Simulation summary

When cubic AuBa2P (space group No. 225) (ion: Ba, by: vacancy, directions: 1) is calculated with r²SCAN+rVV10 (on a learned potential's structures, which DFT didn't relax again where its forces were small, with any size correction from that potential's own relaxations), the diffusion barrier of barium vacancies along the easiest route is 0.64 eV.